{"compound": "NaNiH3", "space_group": "Pm-3m", "method": "r2SCAN meta-GGA", "remark": "may be too low, without LO-TO splitting", "high-frequency edge of the phonon DOS [cm^-1]": 1462}